Computed values

The (001) face of Pd3Ta (space group Pmmn) (9.7 Å thick film) was studied in optB88-vdW, where its density of states within about 0.2 eV of the Fermi level equals 0.617 states/eV per atom.